Computed values

* ScInN₂ (No. 156): r2SCANh calculated band-gap energy 2.4 eV
* VTl₂F₄ (No. 139), +2.4% (001) biaxial strain: DFT (LDA) net magnetization 0.4 Bohr magnetons per atom
* Co₂Sn₃Pb (No. 42): PET-OMat-S (machine-learned potential) cell volume per atom 19 Å3/atom
* Zr₅TaIr₂ (No. 115): SevenNet-l3i5 (machine-learned potential) modulus of rigidity (Hill average) 23.30 GPa, Young's modulus E in the Hill approximation 66.22 GPa, C11 160.5 GPa, C12 117.2 GPa, C13 130.7 GPa, C33 195.4 GPa
* GeAs₂Te₄ (No. 166), uniaxially strained by -3.6% along [1-100], zero transverse strain: r2SCAN+rVV10 lowest zone-center optical phonon frequency (negative if imaginary) -63.82 cm⁻¹
* K₂SeS (No. 186), +3% (0001) biaxial strain: HLE17 calculated minimum direct band gap 2.026 eV
* K₃TlF₄ (No. 221): DFT-HSE06 calculated band-gap energy 4.7 eV
* CrMn₂Ni (No. 123), uniaxially strained by +1.5% along [100], zero transverse strain: LAK net magnetization 2.7 Bohr magnetons per atom
* SrSnSO₆ (No. 149): vdW-DF2 lowest zone-center optical phonon frequency (negative if imaginary) 117.1 cm⁻¹
* NiMoF6 (R-3): MGGAC net magnetization 0.0 Bohr magnetons per atom
* Ta₂Mo₄C₃N₃ (No. 156): DFT-HSE06 calculated band-gap energy 0.0 eV
* Nb₂Ge (No. 189): DFT-r2SCAN calculated density 8.359 g/cm^3, mean NN distance 2.661 Å, length of lattice vector a 7.178 Å, lattice constant c 3.452 Å, Ge-site bond distance averaged over the first neighbor shell 2.699 Å
* NbV₃CN₃ (No. 156): DFT-r2SCAN calculated density 6.705 g/cm^3, mean NN distance 2.085 Å, length of lattice vector a 2.818 Å, lattice constant c 10.79 Å, V-site bond length averaged over the 6 nearest neighbours 2.082 Å
* Nb₂VMn₃ (No. 123), +2% (110) biaxial strain: DFT-PBEsol lowest zone-center optical phonon frequency (negative if imaginary) 92.77 cm⁻¹
* Ti3NbAl4 (Pm): DFT-r2SCAN average nearest-neighbor distance around Ti (CN = 12) 2.860 Å, average nearest-neighbor distance around Nb (CN = 12) 2.859 Å
* Al₂Ga₂PAs₂Sb (No. 1): GFN1-xTB (tight binding) modulus of rigidity (Hill average) 28.65 GPa, Young's modulus E in the Hill approximation 74.79 GPa, ω_max(Γ) of the simulation cell 388.7 cm⁻¹, alloy formation enthalpy from the I-4 parent compounds Ga₄PAs₂Sb and Al₄PAs₂Sb -35.51 meV/atom, Poisson's ratio from the Hill-averaged bulk and shear moduli 0.305, empirically predicted hardness H_V 4.326 GPa
* SrZn2F6 (C2/m), +2.4% biaxial strain in the (001) plane: DFT-PBEsol calculated band-gap energy 4.4 eV
* TiCu2Al (Fm-3m), -0.8% biaxial strain in the (001) plane: DFT-r2SCAN calculated density 6.297 g/cm^3, mean NN distance 2.586 Å, minimum distance from Ti to its nearest neighbors 2.586 Å, first-shell Ti bond distance (max.) 2.586 Å, strain component in the direction normal to (001) 1.205 %
* GeSn (P-6m2), on the lattice of SiSn: DFT-HSE06 calculated minimum direct band gap 0.208 eV
* MgCd₄S₂Se₃ (No. 160): DFT-r2SCAN effective mass of electrons 0.14 m₀
* BaPdZnAl (R3m): DFT (LDA) density of states N(E) averaged over approximately E_F ± 0.2 eV 0.727 states/eV per atom, mean Fermi velocity ⟨v_F⟩ 4.926 10⁵ m/s
* LaRh₂ZnIn₂ (No. 66): r2SCAN+SOC cell volume per atom 20 Å3/atom
* SnSi4GeC4 (Cm): N12 density of states N(E) averaged over approximately E_F ± 0.2 eV 0.086 states/eV per atom
* ZnGePSb (Cm): DFT-HSE06 calculated band-gap energy 0.4 eV
* YScSb (No. 129): rev-vdW-DF2 density of states N(E) averaged over approximately E_F ± 0.4 eV 0.884 states/eV per atom
* La4Lu2O9 (P-3m1): DFT-r2SCAN (remark: doubtful) effective mass of electrons 1.59 m₀
* fcc palladium, +1.6% (110) biaxial strain: EAM (force field) energy difference ΔE with respect to the unstrained lattice 5.455 meV/atom, average in-plane stress (tensile positive) 3.703 GPa
* Ti3N2 (R-3m), on the lattice of Hf3N2: DFT-PBEsol density of states N(E) averaged over approximately E_F ± 0.2 eV 0.621 states/eV per atom
* Zn₅HgS₂Te₄ (No. 156): PET-OMat-S (machine-learned potential) (remark: without LO-TO splitting) ω_max(Γ) 306 cm⁻¹
* ZrInSeS (R3m): r2SCAN-L density of states N(E) averaged over approximately E_F ± 0.2 eV 0.507 states/eV per atom, mean Fermi velocity ⟨v_F⟩ 4.328 10⁵ m/s
* dipotassium ditelluride (No. 55): DFT-r2SCAN length of lattice vector a 5.623 Å, cell length b 10.82 Å, lattice constant c 4.740 Å, calculated density 3.838 g/cm^3, mean NN distance 3.168 Å, minimum distance from Te to its nearest neighbors 2.851 Å
* Mg₄GaSn (No. 123): r2SCAN+SOC density of states N(E) averaged over approximately E_F ± 0.2 eV 0.348 states/eV per atom